{"compound": "SiMe3(NHSiMe3) adsorbed on bare AlN(10-10)", "system": "intact molecule, surface coverage 0.59 nm^-2", "method": "HSE06-D3//r2SCAN+rVV10", "remark": "not checked against measurements; at best metastable, as a reacted form is lower in r2SCAN+rVV10", "electronic adsorption energy ΔE_ads, exothermic negative [eV]": -2.57}
{"compound": "SiH3Cl adsorbed on the Si-terminated (112) surface of tetragonal MoSi2", "method": "rev-vdW-DF2", "remark": "this method missed its lab check", "adsorbate binding energy (negative = attractive) [eV]": -0.34, "formation energy taking SiH4(g), HCl(g) and H2(g) as reference states [eV]": -1.10}
{"compound": "SiH2(NEt2)2 adsorbed on bare C54-TiSi2(001)", "system": "intact molecule, surface coverage 0.64 nm^-2", "method": "optB88-vdW", "remark": "not checked against measurements; partly dissociated, with a bond stretched by over 18%; the thin slab distorts; the surface is metastable, as it has a lower form", "electronic adsorption energy ΔE_ads, exothermic negative [eV]": -1.76}
{"compound": "NH on hydroxylated monoclinic ZrO2(-111) with 4.5 bridging OH per nm²", "system": "intact molecule, surface coverage 0.75 nm^-2", "method": "ωB97M-V//r2SCAN+rVV10", "remark": "not checked against measurements", "electronic adsorption energy ΔE_ads, exothermic negative [eV]": -2.17}